Calculations on PdPtSb4 [P21/c] with r²SCAN yield an interband ε2 (0.5 eV) of 13, an interband ε2 (0.75 eV) of 28, an interband ε2 (1 eV) of 23, an interband ε2 (1.25 eV) of 27, an interband ε2 (1.5 eV) of 36 and an interband ε2 (2 eV) of 38.